Computed values

GGA-PBEsol predicts that Fe8Si in I4/mmm (remark: doubtful) has a near-Fermi-level density of states (DOS, window half-width ≈ 0.2 eV) of 1.331 states/eV per atom, a spin polarisation in the vicinity of the Fermi level of 4.78 %, a G_VRH of 149.7 GPa, a Young's modulus (Voigt–Reuss–Hill average) of 356.4 GPa, an elastic modulus C11 of 407.5 GPa and an elastic modulus C12 of 58.59 GPa. r2SCAN+SOC gives the (110) surface of Zr5Rh4Cu in P4/mmm (9.3 Å film) a near-Fermi-level density of states (DOS, window half-width ≈ 0.2 eV) of 0.755 states/eV per atom. HSE gives the ScTiIr (10-10) surface in P-62m (t_film = 15.0 Å) a near-Fermi-level density of states (DOS, window half-width ≈ 0.2 eV) of 0.662 states/eV per atom. HSE12s gives the VMo6 (10-11) surface in R-3m (t_film = 7.5 Å) a near-Fermi-level density of states (DOS, window half-width ≈ 0.2 eV) of 0.639 states/eV per atom. r²SCAN gives the Ni5Ge (100) surface in Cmmm (t_film = 5.3 Å) a near-Fermi-level density of states (DOS, window half-width ≈ 0.2 eV) of 0.969 states/eV per atom, a spin polarisation in the vicinity of the Fermi level of -55.86 % and a largest single-site spin moment (m_max) of 0.660 Bohr magnetons. DFT-LDA gives the YRhPdZn (110) surface in F-43m (t_film = 9.1 Å) (remark: doubtful) a near-Fermi-level density of states (DOS, window half-width ≈ 0.2 eV) of 0.486 states/eV per atom. HSE predicts that the CrIr2Pd (10-10) surface in R-3m (t_film = 7.7 Å) has a near-Fermi-level density of states (DOS, window half-width ≈ 0.2 eV) of 0.632 states/eV per atom. r²SCAN predicts that the ordered Zr0.8Ti0.2N (110) surface in I4/m (t_film = 15.1 Å) has a near-Fermi-level density of states (DOS, window half-width ≈ 0.2 eV) of 0.403 states/eV per atom. HSE gives the HfCu2Si2 (100) surface in I4/mmm (t_film = 3.7 Å) a near-Fermi-level density of states (DOS, window half-width ≈ 0.2 eV) of 0.408 states/eV per atom. HISS gives the Ca4In2O (001) surface in I4_1/amd (t_film = 20.5 Å) a near-Fermi-level density of states (DOS, window half-width ≈ 0.2 eV) of 0.471 states/eV per atom. HSE predicts that the (110) surface of W5Ir4Ni in P4/mmm (7.7 Å film) has a near-Fermi-level density of states (DOS, window half-width ≈ 0.2 eV) of 0.572 states/eV per atom. DFT-LDA predicts that a freestanding sheet of titanium(II) telluride (TiTe) in P4/nmm (number of layers: 1) has a near-Fermi-level density of states (DOS, window half-width ≈ 0.2 eV) of 0.984 states/eV per atom. GGA-PBEsol predicts that the (11-20) surface of YZr3C2S2 in P3m1 (5.2 Å film) has a near-Fermi-level density of states (DOS, window half-width ≈ 0.2 eV) of 0.625 states/eV per atom. BEEF-vdW predicts that the Sc4NS (010) surface in C2/m (t_film = 10.0 Å) has a near-Fermi-level density of states (DOS, window half-width ≈ 0.2 eV) of 1.043 states/eV per atom. r²SCAN predicts that a (010) film of V4Ni2P3 (about 10 Å thick ({10-10} on the underlying hexagonal axes)) has a near-Fermi-level density of states (DOS, window half-width ≈ 0.2 eV) of 0.783 states/eV per atom. HSEsol gives the Ru3Rh (100) surface in Imm2 (t_film = 4.0 Å) a near-Fermi-level density of states (DOS, window half-width ≈ 0.2 eV) of 1.008 states/eV per atom. r2SCAN+SOC predicts that the PdAsS (001) surface in P2_13 (t_film = 8.9 Å) has a near-Fermi-level density of states (DOS, window half-width ≈ 0.2 eV) of 0.440 states/eV per atom. r2SCAN+SOC predicts that ordered MoP1.5As0.5 in Cm has a near-Fermi-level density of states (DOS, window half-width ≈ 0.2 eV) of 0.159 states/eV per atom. GGA-PBEsol predicts that the (010) surface of PtSbAs in P21/c (9.4 Å film) has a near-Fermi-level density of states (DOS, window half-width ≈ 0.2 eV) of 0.465 states/eV per atom. HSE12 gives the ordered In0.6Ga0.4Te (110) surface in I4/mmm (t_film = 9.1 Å) (remark: doubtful) a near-Fermi-level density of states (DOS, window half-width ≈ 0.2 eV) of 0.320 states/eV per atom. DFT-LDA predicts that the YScIr (10-10) surface in P-62m (t_film = 18.3 Å) has a near-Fermi-level density of states (DOS, window half-width ≈ 0.2 eV) of 1.120 states/eV per atom. GGA-PBEsol gives the MgTi2Mo (110) surface in P4/mmm (t_film = 9.1 Å) a near-Fermi-level density of states (DOS, window half-width ≈ 0.2 eV) of 1.223 states/eV per atom. r²SCAN predicts that the Ta3WMo (010) surface in C2/m (t_film = 4.5 Å) has a near-Fermi-level density of states (DOS, window half-width ≈ 0.2 eV) of 1.169 states/eV per atom. r²SCAN predicts that MgLaRhSi2 in I-4m2 has a near-Fermi-level density of states (DOS, window half-width ≈ 0.2 eV) of 0.386 states/eV per atom. DFT-LDA gives a (010) film of CaPtGa2 (about 10 Å thick, with Ba for the outermost Ca) (remark: doubtful) a near-Fermi-level density of states (DOS, window half-width ≈ 0.2 eV) of 0.485 states/eV per atom. r²SCAN gives the YNiCuSi2 (100) surface in I-4m2 (t_film = 11.8 Å) a near-Fermi-level density of states (DOS, window half-width ≈ 0.2 eV) of 0.497 states/eV per atom. r2SCAN+rVV10+SOC gives the Pt2Cu5Ge (100) surface in Pbam (t_film = 13.1 Å) a near-Fermi-level density of states (DOS, window half-width ≈ 0.2 eV) of 0.333 states/eV per atom. HSE gives the Pt4Au (110) surface in I4/m (t_film = 13.3 Å) a near-Fermi-level density of states (DOS, window half-width ≈ 0.2 eV) of 0.729 states/eV per atom. HSE gives the IrPtGe2 (001) surface in P2_1/m (t_film = 18.6 Å) a near-Fermi-level density of states (DOS, window half-width ≈ 0.2 eV) of 0.232 states/eV per atom. r²SCAN predicts that the CuAsSe (100) surface in Pnma (t_film = 5.8 Å) has a near-Fermi-level density of states (DOS, window half-width ≈ 0.2 eV) of 0.092 states/eV per atom. HSE12s predicts that the Y3RhPd2In2Sn (010) surface in Amm2 (t_film = 19.7 Å) (remark: doubtful) has a near-Fermi-level density of states (DOS, window half-width ≈ 0.2 eV) of 0.537 states/eV per atom. r²SCAN predicts that the Ti2AgCu3 (11-20) surface in P3m1 (t_film = 6.7 Å) has a near-Fermi-level density of states (DOS, window half-width ≈ 0.2 eV) of 0.815 states/eV per atom.